formula & theory & work of separation [J/m²] & shortest distance across [Å] & interface dipole [eV] \\
\hline
Pca21 HfO2(100) on I-42m Zr3GeO8(001) & r2SCAN+rVV10 & 3.40 & 2.13 & 0.184 \\